DFT results

Pb3HgSSe3 (Cm, no. 8) by LDA => transverse elastic wave velocity in the polycrystal 1.400 km s⁻¹, Debye temperature from elastic constants 156.1 K
CsKNa2Mg4As4 (I4mm, no. 107) by r²SCAN => CBM effective mass 0.17 m₀